Simulation summary

Cr4GaC2P (P-6m2) was studied in DFT (r2SCAN), where its NN Cr–C separation equals 2.00 angstrom, its NN Cr–P separation equals 2.41 angstrom and its NN Cr–Ga separation equals 2.71 angstrom.

Within DFT (r2SCAN), Ti3TeO8 (P1) is found to have a NN Ti–O separation of 1.77 angstrom and a NN Te–O separation of 1.88 angstrom.

Within DFT (r2SCAN), monoclinic Rb2NaGaO3 (C2/m, no. 12) is found to have a NN Ga–O separation of 1.83 angstrom, a NN Na–O separation of 2.33 angstrom and a NN Rb–O separation of 2.74 angstrom.

tetragonal MgIn2Sn (P4mm, no. 99) was studied in DFT (r2SCAN), where its NN Mg–In separation equals 3.15 angstrom, its NN Mg–Sn separation equals 3.15 angstrom and its distance between nearest indium atoms equals 3.28 angstrom.

Within r2SCAN+U+rVV10, tolbachite (CuCl2) is found to have a NN Cu–Cl separation of 2.28 angstrom.

tetragonal MgWNi6 (P4/mmm, no. 123) was studied in DFT (r2SCAN), where its distance between nearest nickel atoms equals 2.50 angstrom, its NN W–Ni separation equals 2.50 angstrom and its NN Mg–Ni separation equals 2.55 angstrom.

Within DFT (r2SCAN), rhombohedral Ca2Pd3Zn (R-3m, no. 166) is found to have a NN Pd–Zn separation of 2.62 angstrom and a NN Ca–Pd separation of 3.01 angstrom.

Within r2SCAN+U+rVV10, tetragonal CsTl2CuBr5 (I422, no. 97) is found to have a NN Cu–Br separation of 2.39 angstrom, a NN Tl–Br separation of 3.24 angstrom and a NN Cs–Br separation of 3.61 angstrom.